First-principles data

Compound & Symmetry & Method & V/N [Å^3/atom] \\
\hline
BiAg$_2$NaF$_6$ & P2$_1$/c & DFT-r2SCAN & 15.3 \\